DFT (r2SCAN) run on P at the [1-10]-tilt Σ11 (332) symmetric grain boundary in fcc Cu, 0.83 solute atoms per nm² (remark: this method missed its lab check) finished: E_seg at the most stable site (reference: most stable site in bulk Cu, negative = bound) = -0.57 eV
hybrid DFT (HSE06) run on monoclinic HfO2 (P21/c), Y on Hf's site next to interstitial Li, charge -1, spin 1/2, about C1 symmetry, nucleus: Y with 7 O at 2.16 to 2.33 Å, part of the defect, 3.51 Å from the atom with the most spin (remark: hardly checked against measurements for such a metal; this charge is never the stable one; the isotropic part lacks core polarization) finished: ⁸⁹Y Fermi contact coupling a_iso = 0.12 MHz, A_dip(⁸⁹Y) (A∥ = A_iso + 2A_dip) = -0.08 MHz
DFT (r2SCAN) run on amorphous In-Ga-Zn oxide (In:Ga:Zn = 2:2:1), In atom (bonded to 5 O; 2.62 Å from the defect) at interstitial H (charge -1; as a hydroxyl; nearest metals In at 2.6 Å, Ga at 2.7 Å, In at 2.8 Å, Ga at 2.8 Å and In at 2.8 Å) (remark: such values missed their lab check, which had only other elements; a learned potential made the glass; metals trap two of the electrons, and in HSE06 such forms are almost never as stable as charge +1; includes a lasting rearrangement of the glass) finished: ¹¹⁵In quadrupolar coupling constant C_Q = -298 MHz, EFG asymmetry parameter η = 0.66
HSE06//r2SCAN+rVV10 run on AlN(0001) (0.75 ML OH and 0.25 ML H2O filling the Al top sites) + 8.0 HF adsorbed per nm², removal of one surface atom as NH3(g), 1.00 nm² cell (remark: not checked against measurements; a rebuilt layer, which a real surface needn't reach; an upper bound; the polar slab has an unscreened field; the starting surface has a lower form) finished: removal energy of the most easily removed site found, with surface species providing any ligands = 1.92 eV
ωB97X-D3(BJ) run on gaseous CoCp(NCMe)⁺, quartet, rearranged, cation of: (acetonitrile)(cyclopentadienyl)cobalt finished: zero-point energy = 3.593 eV
transition-state theory on r2SCAN+rVV10 run on 4H-SiC(0001), with one OH on each top Si atom, reaction O-H* + TiCl4 → O-TiCl3* + HCl (first ligand exchange), 0.98 nm² cell (remark: this method missed its lab check on barriers; a higher saddle may lie on the way; on the hexagonally stacked one of this polytype's two terraces) finished: log10 of the reaction rate per free site (s⁻¹) from the gas phase at 1 Torr and 100 °C = -4.7, log10 of the reaction rate per free site (s⁻¹) from the gas phase at 1 Torr and 200 °C = -3.8, log10 of the reaction rate per free site (s⁻¹) from the gas phase at 1 Torr and 300 °C = -3.2, log10 of the reaction rate per free site (s⁻¹) from the gas phase at 1 Torr and 400 °C = -2.7, common logarithm of the rate coefficient in s⁻¹ for reaction from the adsorbed state at T = 100 °C = 1.5, common logarithm of the rate coefficient in s⁻¹ for reaction from the adsorbed state at T = 200 °C = 3.4
G0W0@ωB97X-D3(BJ)//ωB97X-D3(BJ) run on gaseous FeH(CO)3, name: tricarbonylhydridoiron (remark: not checked against measurements) finished: ionization energy of occupied level 1, counted from the highest, degenerate levels grouped = 7.9 eV, ionization energy of occupied level 2, counted from the highest, degenerate levels grouped = 8.1 eV, ionization energy of occupied level 3, counted from the highest, degenerate levels grouped = 8.5 eV, ionization energy of occupied level 4, counted from the highest, degenerate levels grouped = 8.6 eV, ionization energy of occupied level 5, counted from the highest, degenerate levels grouped = 8.9 eV, ionization energy of occupied level 6, counted from the highest, degenerate levels grouped = 9.3 eV
r2SCAN+rVV10 with HSE06 band edges run on In3AlAs4 (#215), gold incorporated on the aluminum sublattice (Au_Al), an ordered alloy (remark: a charge may not be stable; a further charge may be stable) finished: lowest stable defect charge state = -2 e